Computed values

We ran DFT (r2SCAN) on N1 Nb3 Zn1 in #63 and found that its bulk modulus is 213 GPa.
When Co1 O6 Ru1 Sr2 in #12 is calculated with r²SCAN+U, the bulk modulus is 163 GPa.
We ran r²SCAN+U on ZnCrSF5 in P1 and found that its bulk modulus is 25 GPa.
When Ag1 La2 Mg4 Rh1 in #38 is calculated with DFT (r2SCAN), the bulk modulus is 49 GPa.
When Mg3 Sn2 Zn1 in #72 is calculated with DFT (r2SCAN), the bulk modulus is 48 GPa.
When C₈H₇CuIN₃ in #2 is calculated with r²SCAN+rVV10, the bulk modulus is 15 GPa.
When Au2 In1 Mg1 Sr1 in #119 is calculated with DFT (r2SCAN), the bulk modulus is 63 GPa.
We ran DFT (r2SCAN) on Ga2 O4 Sr1 in #14 and found that its bulk modulus is 83 GPa.
We ran r²SCAN+U on K2 Mn2 O15 Si4 Zn4 in #44 and found that its bulk modulus is 105 GPa.
We ran r²SCAN+U on F6 Hg2 Ni2 S1 in #227 and found that its bulk modulus is 104 GPa.
We ran r²SCAN+U on F6 Ga1 Ni1 in #148 and found that its bulk modulus is 46 GPa.
When Ag1 Au1 Cu1 in #12 is calculated with DFT (r2SCAN), the bulk modulus is 134 GPa.
When Ba1 K1 O4 Sb1 in #107 is calculated with DFT (r2SCAN), the bulk modulus is 96 GPa.
When A-type Pm₂O₃ is calculated with DFT (r2SCAN), the bulk modulus is 140 GPa.
When La1 Mg4 Pd1 in #51 is calculated with DFT (r2SCAN), the bulk modulus is 48 GPa.
When Cd2 Se1 Te1 in #156 is calculated with r²SCAN+rVV10, the bulk modulus is 47 GPa.
When Ca6 Sr1 Zn2 in #12 is calculated with DFT (r2SCAN), the bulk modulus is 21 GPa.
We ran DFT (r2SCAN) on Fe1 Ge3 Pr1 in #107 and found that its bulk modulus is 87 GPa.
When La1 S1 Te1 Y1 in #160 is calculated with r²SCAN+rVV10, the bulk modulus is 76 GPa.
We ran DFT (r2SCAN) on Ca3 Si2 Zn2 in #12 and found that its bulk modulus is 48 GPa.
When La2 Mn1 N3 in #71 is calculated with DFT (r2SCAN), the bulk modulus is 148 GPa.
We ran DFT (r2SCAN) on Ga3 In2 Pd1 in #194 and found that its bulk modulus is 71 GPa.
We ran DFT (r2SCAN) on LaRh3Cu2 in P6/mmm and found that its bulk modulus is 155 GPa.
When Al1 Nb6 Sn1 in #200 is calculated with DFT (r2SCAN), the bulk modulus is 166 GPa.
When Fe3 O24 P6 V2 W1 in #146 is calculated with r²SCAN+U, the bulk modulus is 142 GPa.
When Al5 Ni1 Sc1 in #123 is calculated with DFT (r2SCAN), the bulk modulus is 106 GPa.
We ran DFT (r2SCAN) on Y2Zn3 in Cmcm and found that its bulk modulus is 69 GPa.
We ran DFT (r2SCAN) on Ag2 In2 Ni1 Pd1 Zr2 in #115 and found that its bulk modulus is 133 GPa.
We ran DFT (r2SCAN) on In1 Pd2 Ru1 Sc4 in #166 and found that its bulk modulus is 109 GPa.
When CrW2TeO12 in P1 is calculated with DFT (r2SCAN), the bulk modulus is 65 GPa.
When Bi1 Ir1 N1 Sr2 in #123 is calculated with r²SCAN+rVV10, the bulk modulus is 69 GPa.
When NiMn2V3(PO4)6 in R3 is calculated with r²SCAN+U, the bulk modulus is 136 GPa.